{"compound": "quartz (SiO2)", "space_group": "P3221, #154", "system": "Sn dopant on a Si site neighboring a C dopant on an O site, charge -1, C1 symmetry, atom: the defect's C, with 1 Si and 1 Sn as neighbours", "method": "r2SCAN", "highest single-atom vibrational wavenumber with all other atoms frozen [cm-1]": 858, "Einstein wavenumber along the intermediate principal axis (all other atoms fixed) [cm-1]": 549, "single-atom vibrational frequency in the softest direction with all other atoms frozen [cm-1]": 272}
{"compound": "diamond cubic Si", "space_group": "Fd-3m", "system": "interstitial O next to interstitial O, charge 0, Cs symmetry, atom: one of the defect's two O, with 2 Si as neighbours", "method": "r2SCAN", "highest single-atom vibrational wavenumber with all other atoms frozen [cm-1]": 965, "Einstein wavenumber along the intermediate principal axis (all other atoms fixed) [cm-1]": 379, "single-atom vibrational frequency in the softest direction with all other atoms frozen [cm-1]": 193}
{"compound": "monoclinic HfO2", "space_group": "P21/c", "system": "interstitial H next to interstitial N, charge 0, C1 symmetry, atom: the defect's H, with 1 N and 3 Hf as neighbours", "method": "r2SCAN", "highest single-atom vibrational wavenumber with all other atoms frozen [cm-1]": 3288, "Einstein wavenumber along the intermediate principal axis (all other atoms fixed) [cm-1]": 1398, "single-atom vibrational frequency in the softest direction with all other atoms frozen [cm-1]": 969}
{"compound": "4H-SiC", "space_group": "P63mc, #186", "system": "interstitial H neighboring a N dopant on a C site, 4H polytype, charge 0, Cs symmetry, atom: the defect's H, with 3 Si as neighbours", "method": "r2SCAN", "highest single-atom vibrational wavenumber with all other atoms frozen [cm-1]": 1726, "Einstein wavenumber along the intermediate principal axis (all other atoms fixed) [cm-1]": 1486, "single-atom vibrational frequency in the softest direction with all other atoms frozen [cm-1]": 1301}
{"compound": "β-Si3N4", "system": "C dopant on a N site, charge +1, C3 symmetry, atom: the defect's C, with 1 N and 3 Si as neighbours", "method": "RPBE at r2SCAN's lattice", "highest single-atom vibrational wavenumber with all other atoms frozen [cm-1]": 803}
{"compound": "beta-Ga2O3", "space_group": "C2/m, #12", "system": "interstitial C, charge +4, Cs symmetry, atom: the defect's C, with 3 O as neighbours", "method": "r2SCAN", "remark": "further local modes may be missing", "highest single-atom vibrational wavenumber with all other atoms frozen [cm-1]": 1250, "Einstein wavenumber along the intermediate principal axis (all other atoms fixed) [cm-1]": 1182, "single-atom vibrational frequency in the softest direction with all other atoms frozen [cm-1]": 762}
{"compound": "theta-Al2O3", "space_group": "C2/m", "system": "Hf on Al's site next to Si on Al's site, charge 0, Cs symmetry, atom: the defect's Si, with 4 O as neighbours", "method": "PBEsol at r2SCAN's lattice", "highest single-atom vibrational wavenumber with all other atoms frozen [cm-1]": 506}
{"compound": "Al1 N1", "system": "N self-interstitial neighboring a Hf dopant on an Al site, charge -2, Cs symmetry, atom: the defect's N, with 5 Al, 1 Hf and 3 N as neighbours", "method": "r2SCAN", "highest single-atom vibrational wavenumber with all other atoms frozen [cm-1]": 791, "Einstein wavenumber along the intermediate principal axis (all other atoms fixed) [cm-1]": 670, "single-atom vibrational frequency in the softest direction with all other atoms frozen [cm-1]": 588}